Computed values

Within hybrid DFT (HSE06), CuPdAg4 (Pmmm) (remark: without LO-TO splitting) is found to have a top zone-centre optical mode of 177 cm⁻¹.

Within hybrid DFT (HSE06), ordered Mg0.8Zn0.2S0.6Se0.4 (R3m) is found to have a calculated bandgap energy of 3.3 eV.

SrZnCdF6 (P312) was studied in DFT (r2SCAN) (remark: without LO-TO splitting), where its top zone-centre optical mode equals 431 cm⁻¹.

Within DFT (r2SCAN), YPt2Al (R-3m) is found to have a calculated bandgap energy of 0.0 eV.